Calculated properties

1. LiPd5Zn4 (P4/mmm, tetragonal): r2SCAN net magnetization 0.00 μB per atom
2. eldfellite-type NaV(SO4)2: r2SCAN+U (remark: the magnetic order is undecided) net magnetization 0.00 μB per atom
3. Ce2Co3Si (R-3m, rhombohedral): PBE net magnetization 0.00 μB per atom
4. RbPd3O6 (Cm, monoclinic): HSE06+D3 net magnetization 0.00 μB per atom
5. CsBi(SeO4)2 (P-3, trigonal): r2SCAN net magnetization 0.00 μB per atom
6. CaAu7Si2 (Cmmm, orthorhombic): r2SCAN net magnetization 0.00 μB per atom
7. K2MgGeO4 (I-4): r2SCAN+U net magnetization 0.00 μB per atom
8. NaPN2 (R-3m, rhombohedral): r2SCAN net magnetization 0.00 μB per atom